Simulation summary

According to r2SCAN with a full core hole, an O atom (neighbours Ga at 2.03 Å (which has 5 O), Zn at 2.03 Å (4 O), Zn at 2.07 Å (4 O), Zn at 2.12 Å (4 O)) in amorphous GaZnO_x (Ga/Zn = 1/5) (quenched structure 6, no defects, broadening of 1 eV, energy axis shifted so the ZnO peak matches experiment) (remark: such values missed their lab check; a learned potential made the glass) has an O K-edge absorption onset at a cross section of 0.25 Mb of 532.02 eV, an O K-edge XAS centroid (528–548 eV) of 538.25 eV and a X-ray energy at which the O K-edge absorption has its only peak of 533.9 eV.
According to LAK with a full core hole on r2SCAN geometries, an O atom (neighbours Zn at 1.89 Å (which has 4 O), Zn at 1.97 Å (4 O), In at 2.35 Å (6 O), In at 2.40 Å (6 O)) in a-InGaZnO (In:Ga:Zn = 3:1:2) (quenched structure 7, no defects, broadening of 1 eV, energy axis shifted so the ZnO peak matches experiment) (remark: such values missed their lab check; a learned potential made the glass) has an O K-edge absorption onset at a cross section of 0.25 Mb of 531.07 eV, an O K-edge XAS centroid (528–548 eV) of 538.22 eV, a X-ray absorption peak energy Ep (O K edge, 1st of 2 peaks) of 533.4 eV and an O K-edge XAS peak position (peak 2 of 2) of 537.3 eV.
At the LAK with a full core hole on r2SCAN geometries level, an O atom (neighbours In at 2.00 Å (which has 4 O), In at 2.12 Å (6 O), In at 2.16 Å (6 O); 2.0 Å from the defect) at an O vacancy (charge +2; the missing O was bonded to 3 In and 1 Zn; nearest metals In at 2.0 Å, Zn at 2.4 Å, In at 2.5 Å, In at 2.6 Å and Zn at 3.2 Å) in amorphous InZnO_x (In/Zn = 2/1) (spectrum broadened by 1 eV, photon energies calibrated using the experimental ZnO peak) (remark: such values missed their lab check; a learned potential made the glass) shows an O K-edge absorption onset at a cross section of 0.25 Mb of 530.77 eV, an O K-edge XAS centroid (528–548 eV) of 538.17 eV, a X-ray absorption peak energy Ep (O K edge, 1st of 3 peaks) of 533.4 eV, an O K-edge XAS peak position (peak 2 of 3) of 536.6 eV and an O K-edge absorption peak energy (3rd of 3 peaks) of 538.6 eV.
According to LAK with a full core hole on r2SCAN geometries, an O atom (neighbours Ga at 1.86 Å (which has 6 O), Ga at 1.96 Å (6 O), In at 2.10 Å (6 O), Ga at 2.16 Å (5 O)) in amorphous InGaO_x (In/Ga = 1/2) (quenched structure 1, no defects, broadening of 1 eV, energy axis shifted so the ZnO peak matches experiment) (remark: such values missed their lab check; a learned potential made the glass) has an O K-edge absorption onset at a cross section of 0.25 Mb of 532.45 eV, an O K-edge XAS centroid (528–548 eV) of 539.53 eV, a X-ray absorption peak energy Ep (O K edge, 1st of 3 peaks) of 534.8 eV, an O K-edge XAS peak position (peak 2 of 3) of 540.7 eV and an O K-edge absorption peak energy (3rd of 3 peaks) of 543.9 eV.